Computed values

formula  case  functional  remark  Hf 4f7/2 core-level binding energy (CLBE, from the surface's pre-adsorption vacuum level, aligned to one measured peak) [eV]
hydroxylated (-111) facet of m-HfO2 bearing 2.3 terminal and 2.3 bridging OH groups plus 2.3 adsorbed H2O per nm²  surface Hf atom (bonded to 6 O, and to S of the adsorbate; 1.9 Å below the adsorbate-free surface's top heavy atom) beside reacted H2S (split into SH (on Hf) and H (on O)), areal coverage of 0.76 per square nanometer  r2SCAN ΔSCF on r2SCAN+rVV10 geometries  its lab check passed, but had no case like this; its calibration, in a metal, may not carry over; other products may be lower; less sure for a transition metal in a compound  21.00